According to r²SCAN+rVV10, Co2CrTi3 (P-3m1) has a crystallographic density Dx of 6.54 g/cc, a ΔE vs. competing phases of 69 meV per atom, a cohesive energy Ec of 4.95 eV per atom and an electronic DOS g(EF) of 0.73 per eV per atom.
According to r2SCAN, a (110) slab of CuSi2Sb3 (Cc) has a surface energy of 0.67 J m⁻².
At the r2SCAN level, the (11-20) surface of MnCoGe (P63mc) (remark: perhaps lowered by a distortion) shows a surface energy of 1.57 J m⁻².
According to r²SCAN+rVV10, wurtz-stannite CdAg2GeS4 has a bulk modulus B of 62 GPa.